Computed values

transition-state theory on r2SCAN+rVV10 run on bare TiN(100) surface, reaction Ru(tmm)(CO)3 → Ru(tmm)(CO)2* + CO* (Ru(tmm)(CO)3 = tricarbonyl(trimethylenemethane)ruthenium) at a full inhibitor layer of diethyl disulfide (bound by Et2S2 → 2 C2H5S*; 2.8 per nm²), at a gas pressure of 10 Pa, in a 1.78 nm² simulation cell (remark: not checked against measurements; its electronic state is in doubt; the product can fall back, so it assumes a further step that takes 1 s; with estimated vibrations) finished: log10 of the site-normalized net reaction rate in s⁻¹ at 150 °C, with competing channels neglected = -25.9, log10 of the site-normalized net reaction rate in s⁻¹ at 250 °C, with competing channels neglected = -21.5, log10 of the site-normalized net reaction rate in s⁻¹ at 350 °C, with competing channels neglected = -19.6
transition-state theory on rev-vdW-DF2//r2SCAN+rVV10 run on bare W(110) surface, reaction [C5H14NSi]* + Si(OH)(OtBu)3 → OH* + [C5H14NSi]Si(OtBu)3* (Si(OH)(OtBu)3 = tris(tert-butoxy)(hydroxy)silane) at a full inhibitor layer of (dimethylamino)trimethylsilane (bound by SiMe3(NMe2) → SiC5H14N* + ½ H2; 2.0 per nm²), at a gas pressure of 10 Pa, in a 1.48 nm² simulation cell (remark: not checked against measurements; from a constrained structure, not a true saddle; the final products' energy is unknown; with estimated vibrations) finished: log10 of the site-normalized net reaction rate in s⁻¹ at 150 °C, with competing channels neglected = -48.9, log10 of the site-normalized net reaction rate in s⁻¹ at 250 °C, with competing channels neglected = -40.4, log10 of the site-normalized net reaction rate in s⁻¹ at 350 °C, with competing channels neglected = -34.5
transition-state theory on r2SCAN+rVV10 run on bare Ru(0001) surface, reaction RuO4 → RuO3* + O* at a full inhibitor layer of butanoic acid (bound by nPrCOOH → C4H7O2* + ½ H2; 6.3 per nm²), at a gas pressure of 10 Pa, in a 1.57 nm² simulation cell (remark: not checked against measurements; from a constrained structure, not a true saddle; the adsorbed precursor is ionized, so this holds only at about one per cell; the inhibitors move aside, over an unknown barrier; the rate leaves out the wait in a deeper state, so may be far too fast; the top may be a constrained point on the way into the layer; with estimated vibrations) finished: log10 of the site-normalized net reaction rate in s⁻¹ at 150 °C, with competing channels neglected = -21.2, log10 of the site-normalized net reaction rate in s⁻¹ at 250 °C, with competing channels neglected = -17.0, log10 of the site-normalized net reaction rate in s⁻¹ at 350 °C, with competing channels neglected = -14.2
transition-state theory on ωB97M-V//r2SCAN+rVV10 run on amorphous HfO2 with 6.7 OH per 100 Å² of surface, reaction [C6H6N]* + ZnEt2 → Et* + [C6H6N]ZnEt (ZnEt2 = diethylzinc) at a full inhibitor layer of aniline (bound by aniline + OH* → C6H6N* + H2O; 4.2 per nm²), less one molecule per cell,, at a gas pressure of 10 Pa, in a 1.19 nm² simulation cell (remark: not checked against measurements; no saddle was found; one patch of a glass that a learned potential made; the products lie above the transition state; with estimated vibrations) finished: log10 of the site-normalized net reaction rate in s⁻¹ at 150 °C, with competing channels neglected = -10.3, log10 of the site-normalized net reaction rate in s⁻¹ at 250 °C, with competing channels neglected = -7.6, log10 of the site-normalized net reaction rate in s⁻¹ at 350 °C, with competing channels neglected = -5.7
transition-state theory on optB88-vdW//r2SCAN+rVV10 run on bare Cu(111), reaction Ru(tmm)(CO)3 → Ru(tmm)(CO)2* + CO* (Ru(tmm)(CO)3 = tricarbonyl(trimethylenemethane)ruthenium) at a full inhibitor layer of acetylacetone (enol) (bound by Hacac → C5H7O2* + ½ H2; 2.7 per nm²), less one molecule per cell,, 1.48 nm² cell, gas at 10 Pa (remark: not checked against measurements; an unconfirmed saddle; the inhibitors move aside, over an unknown barrier; the product can fall back, so it assumes a further step that takes 1 s; with estimated vibrations) finished: log10 of the site-normalized net reaction rate in s⁻¹ at 150 °C, with competing channels neglected = -1.1
transition-state theory on rev-vdW-DF2//r2SCAN+rVV10 run on amorphous SiO2 with 4.1 OH per 100 Å² of surface, reaction O-[C4H12NSi]* + Mo(NMe2)4 → O-Mo(NMe2)3* + [C4H12NSi]NMe2 (Mo(NMe2)4 = tetrakis(dimethylamido)molybdenum) at a full inhibitor layer of bis(dimethylamino)dimethylsilane (bound by SiMe2(NMe2)2 + H* → SiC4H12N* + C2H7N; 2.1 per nm²), at a gas pressure of 10 Pa, in a 1.45 nm² simulation cell (remark: not checked against measurements; from a constrained structure, not a true saddle; its electronic state is in doubt; one patch of a glass that a learned potential made; the slab has a lower form; with estimated vibrations) finished: log10 of the site-normalized net reaction rate in s⁻¹ at 150 °C, with competing channels neglected = -35.5, log10 of the site-normalized net reaction rate in s⁻¹ at 250 °C, with competing channels neglected = -29.7, log10 of the site-normalized net reaction rate in s⁻¹ at 350 °C, with competing channels neglected = -25.7